Calculated properties

Compound	Space group	System	Method	Result
Pd₂Ag₂Zn	I4/mmm	-	HISS	B0 118 GPa
KAgZn₃O₄	Cm	(010) plane strained biaxially by +1.6%	DFT (PBEsol)	volume 13.5 A^3/atom